[r2SCAN+rVV10] anatase TiO2(001) hydroxylated to 4.7 terminal OH per nm², etch step *Ti + *OH + HF(g) + H2O(g) → *Ti-F + H2O(g) + H2O(g) (HF turning OH into H2O, with H2O as the proton's relay), 1.28 nm^2 surface supercell: Bader charge on the reacting F atom in the transition state = -0.77 e
[rev-vdW-DF2] HCO* dissociation to CO* + H* on Si-terminated IrSi(011) (cell axes ordered b < a < c) (remark: not checked against measurements): reaction energy relative to isolated adsorbed species, without coadsorbate interactions = -0.10 eV
[RPBE//r2SCAN+rVV10] F-covered InP(110) at a coverage of 5.4 F atoms/nm², starting from the clean surface, reaction 1/2 F2(g) → F(surface), 1.47 nm^2 surface supercell (remark: r2SCAN+rVV10 missed its lab check on metals; a rebuilt layer, which a real surface needn't reach): coverage-averaged reaction energy, 0 → this coverage = -3.01 eV, mean ΔE_rxn from 4.1 nm⁻² up to this coverage = -2.95 eV
[r2SCAN+rVV10] a-HfAl2O5, reaction Hf-O + H2O → Hf-OH + H-O of one molecule with one Hf-O bond, one representative bond of length 2.23 Å between the attacked Hf (bound to 5 O) and the departing O (bound to 1 Al and 2 Hf, at 100° and 140° to the bond) (remark: this method missed its lab check on reaction energies; a learned potential made the glass; other bonds change too; the search is unsure in glasses with a metal; the molecule falls apart with no barrier): net reaction energy E_rxn (reference: molecule in vacuum and empty glass matrix, negative values favorable) = 0.16 eV
[transition-state theory on optB88-vdW//r2SCAN+rVV10] clean (100)-oriented TiN surface, dichlorodimethylsilane adsorbed, simulation cell cross-section 1.16 nm² (remark: not checked against measurements): activation energy of non-dissociative desorption at 250 °C (Arrhenius) = 1.33 eV, log10 of the rate constant for non-dissociative desorption in s⁻¹ at 150 °C = 2.0, log10 of the rate constant for non-dissociative desorption in s⁻¹ at 250 °C = 5.0, log10 of the rate constant for non-dissociative desorption in s⁻¹ at 350 °C = 7.1, log10 of the rate constant for non-dissociative desorption in s⁻¹ at 450 °C = 8.5
[B2GP-PLYP-D3(BJ)//ωB97X-D3(BJ)] gas-phase dissociative ionization e⁻ + Nb(NtBu)(NEt2) → Nb(NtBu) + NEt2⁺ (rearranged) + 2 e⁻ (remark: not checked against measurements; a ground state's spin is unsure): thermochemical onset at 0 K = 8.52 eV
[RPBE on rescaled r2SCAN geometries] rhodium aluminide (Pm-3m, cubic), free-standing 1.05 nm thick (110) film, 5 layers of atoms, upper face decorated with ordered oxygen adatoms (8 nm⁻²), J ∥ [1-10], T = 300 K (remark: not checked against measurements): ballistic conductance per unit width for a Fermi level shift of -0.2 eV = 4.07 G₀/nm, ballistic conductance per unit width for a Fermi level shift of -0.1 eV = 4.25 G₀/nm, ballistic conductance per unit width for a Fermi level shift of +0.1 eV = 4.41 G₀/nm, ballistic conductance per unit width for a Fermi level shift of +0.2 eV = 4.89 G₀/nm
[ωB97M-V//ωB97X-D3(BJ)] the product complex of the gas-phase oxygen transfer Rh(acac) + N2O → RhO(acac) + N2, triplet; acac: acetylacetonate (remark: not checked against measurements; a ground state's spin is unsure): enthalpy minus the summed enthalpies of the isolated reactants, all at 298 K = -265.0 kJ/mol
[DD-r2SCAN] HfO2 (Pca21), N on O's site next to Si on Hf's site, in its lowest form at each charge (remark: not checked against measurements): charge-state transition level (3+/+) referenced to the VBM = 2.50 eV, pressure coefficient of the (+3/+1) transition level relative to the valence band maximum = 13 meV/GPa, linear pressure coefficient of E_CBM − ε(+3/+1) = -1 meV/GPa
[PBEsol + Boltzmann transport] Pd5ZnP (P4/mmm, tetragonal) (remark: the same calculation in r2SCAN missed its lab check): ρ_ph along the a axis at 295 K = 14.8 μΩ-cm, phonon-limited electrical resistivity along c at 295 K = 11.6 μΩ-cm, phonon-limited electrical resistivity at 295 K, averaged over directions = 13.6 μΩ-cm
[PBE0-D3(BJ)//ωB97X-D3(BJ)] gas-phase dissociative electron attachment e⁻ + Ti(vinyl)Cl3 → TiCl3⁻ + C2H3 (remark: not checked against measurements): thermochemical onset at 0 K = 0.44 eV
[r2SCAN+rVV10] Si0.5Ge0.5(001)-2×1 with Cl surface coverage, in-plane lattice constant fixed to that of Si (ε = −2.0%), reaction H2(g) + Cl* → H* + HCl(g) (exchange with a surface group; the two bonds swap partners) at a surface Si atom, periodic surface cell, 2.36 nm² (remark: one random arrangement of the alloy): new H-Si bond length in the product = 1.49 Å
[r2SCAN+rVV10] polar orthorhombic (Pca21) ZrO2 with V on 12.5% of the cation sites and compensating vacancies on 3.12% of the cation sites, stress-free, one quasi-random Zr27V4O64 cell, uniform polarization reversal with oxygen crossing the cation planes, through Pbcm (remark: not checked against measurements): polarization reversal barrier = 132.5 meV per formula unit, energy difference between the reversed and initial states at fixed dopant positions = 7.8 meV per formula unit, half the switched polarization along c = 79.9 μC cm⁻²
[scalar-relativistic r2SCAN] isolated neutral Rh–Te atom pair, lowest-lying state found, rV(r)/(Z_1Z_2) in atomic units (remark: not checked against measurements): screening function φ(0.8 Å) = 0.0154, screening function φ(0.9 Å) = 0.0109, screening function φ(1 Å) = 0.00780, screening function φ(1.1 Å) = 0.00557, screening function φ(1.2 Å) = 0.00390, screening function φ(1.3 Å) = 0.00268
[r2SCAN meta-GGA] Li on Ru's site in amorphous Ru50Ta50, mean over sites (remark: not checked against measurements; a learned potential made the glass; only 2 sites gave a value): E_sub (vs. bulk Li and bulk Ru) = 0.92 eV
[ωB97M-V/SMD//B3LYP-D4 with 12 explicit outer waters] reaction [Ce(H2O)8]³⁺ + C6H4O2²⁻ ⇌ [Ce(C6H4O2)(H2O)6]⁺ + 2 H2O in aqueous solution, ligand, in any protonation state: catecholate (remark: this method missed its lab check; the method's mean absolute error on like measurements is 1.8 log units): log10 of the complex formation constant at 25 °C = 14.2, standard free energy of reaction (ΔG°_r, 25 °C) = -80.8 kJ/mol
[LAK on r2SCAN geometries] amorphous 4:1:1 indium-gallium-zinc oxide, O atom (bonded to 3 In and 1 Ga at 1.97 to 2.35 Å), undefected host, quenched structure no. 4 (remark: such values missed their lab check; a learned potential made the glass): ¹⁷O quadrupolar coupling constant C_Q = 2.21 MHz
[B2GP-PLYP-D3(BJ)//ωB97X-D3(BJ)] gas-phase ion-pair formation e⁻ + SnMe2(CF3) → SnMe(CF3)⁻ + CH3⁺ + e⁻ (remark: not checked against measurements): thermochemical onset at 0 K = 9.84 eV
[r2SCAN-D4//ωB97X-D3(BJ)] gas-phase dissociation InCl2(NEtMe) → InCl2 + NEtMe (remark: not checked against measurements): bond strength (BDE, 0 K) = 2.09 eV
[a mean-field microkinetic model on RPBE//rev-vdW-DF2 (worse than guessing on published processes)] three-step RuH2(PF3)4/Al(N(CH3)2)3/H2 thermal ALD process for RuAl on Al-terminated RuAl(100), doses: 10 Pa for 2 s then 100 Pa for 10 s then 100 Pa for 10 s, with 5 s purges (remark: this model missed its lab check; growth from the precursor alone may be false; no growth of RuAl; that may be false, as this functional puts deposition too far uphill; the co-reactant alone keeps depositing its own metal; not yet steady): net Al loading per cycle at T = 200 °C = 0.22 atoms/nm², net Ru loading per cycle at T = 200 °C = 0.00 atoms/nm²
[DFT (PBEsol)] perovskite SrZrO3, (111) film at -2% biaxial strain, space group P21/c, pseudocubic axes a ≤ b ≤ c (remark: not checked against measurements): lattice parameter a = 4.045 Å, unit-cell edge length b = 4.067 Å, unit-cell dimension c = 4.067 Å, volume per formula unit = 66.83 Å^3, average M–X–M angle between connected octahedra = 154.1 deg, maximum deviation from 90° of the angles between lattice vectors = 1.6 deg
[ωB97M-V//ωB97X-D3(BJ)] the gas-phase dissociation W(CO)3(PH3)⁺ → W(CO)3⁺ + PH3 (remark: not checked against measurements; far from the other functionals): dissociation energy at 0 K = 2.05 eV
[rev-vdW-DF2] cyclo-[CCCCHCHCH] on Al-terminated Al3Ti(110) (remark: this method missed its lab check): E_form using CH4 gas and H2 gas as references = 7.57 eV
[RPBE//PBE0-D3(BJ)] gas-phase reaction SiI3CH3 → CH3 + SiI3 (remark: not checked against measurements): reaction enthalpy at 298 K = 295.2 kJ/mol
[optB86b-vdW on r2SCAN geometries] tungsten disilicide (I4/mmm, tetragonal), Mg dopant on a Si site, rich limits from the elemental reference phases or the onset of spontaneous vacancy formation, neglecting secondary compound phases (remark: not checked against measurements; may not be converged with the cell's size): E_sol(Mg), W-rich, μ_Mg = E_bulk(Mg) = 0.63 eV, E_sol(Mg), Si-rich, μ_Mg = E_bulk(Mg) = 1.09 eV
[HISS] α-quartz SiO2 (P3221), Se on O's site, net spin 1 μB at charge -1 and 0 μB at charge -2, in a metastable form at charge -1 (remark: one charge is never the lowest (negative U); this method missed its lab check): charge-state transition level (-/2-) referenced to the VBM = 6.13 eV, charge-state transition level (-/2-) under the CBM = 2.84 eV
[a collision-limit estimate on CCSD(T)//PBE0-D3(BJ) with Lindemann falloff] gas-phase reaction cyclo[C(CHCH3)CHCHCHCH] → cyclo[C(CHCH2)CHCHCHCH] + H (remark: not checked against measurements): log k upper limit (base 10, k in s⁻¹) at 300 °C and 100 Pa N2 = -14.0
[RPBE//rev-vdW-DF2] surface step RuO(OH)(ads) → RuO2(ads) + H(ads) on CsCl-structured RuSi(110) with mixed Ru/Si termination: E_a from the adsorbed reactant = 1.15 eV
[HSE06 (partly with r2SCAN force constants) + T-matrix and Boltzmann transport] cubic aluminum arsenide, Mg in an interstitial position, defect charge +2, carrier-phonon scattering not included (remark: the same calculation in r2SCAN missed its lab check on dopants that give free carriers; the defect's scattering is probably a little low): lattice thermal conductivity (LTC) with 1 × 10^17 defects/cm^3 at T = 300 K = 99.9 W/(m·K), phonon thermal conductivity at 300 K and a defect density of 1 × 10¹⁸ cm⁻³ = 98.4 W/(m·K), lattice thermal conductivity at 300 K for a defect concentration of 1 × 10¹⁹ cm⁻³ = 86.7 W/(m·K), 300 K lattice thermal conductivity at a defect density of 1E20 cm-3 = 52.4 W/(m·K), lattice part of the thermal conductivity at 300 K with 1 × 10²¹ defects per cm³ = 23.0 W/(m·K)
[rev-vdW-DF2] single Mo adatom on Mo(321) with Si preadsorbed at 16.2 × 10¹⁴ atoms/cm², cell cross-section 1.11 nm^2 (remark: the surface itself rearranges; the layer rearranges into a higher form than its reference, and a lower one may exist): Bader net charge Q_ads = 0.10 e, ΔΦ_ads = -0.10 eV, highest adsorbate normal-mode frequency (harmonic approximation) = 222 cm^-1
[DFT-LDA] Pca21-phase HfO2 with Ta on 12.5% and vacancies on 3.12% of the cation sites, the vacancies compensating the dopant charge, 0 GPa, Hf27Ta4O64 quasirandom supercell, single configuration (remark: not checked against measurements): lattice parameter a = 5.167 Å, cell parameter b = 4.952 Å, cell length c = 4.987 Å
[ωB97X-D3(BJ)] homogeneous gas-phase protolytic reaction between Co(CH2CHCH2)(CO)3 and CH3OH producing Co(CH3O)(CO)3 and CH3CHCH2: ΔS_r(T = 298 K, P = 1 bar) = 73.4 J/(mol K), change in zero-point energy on reaction = -12.4 kJ/mol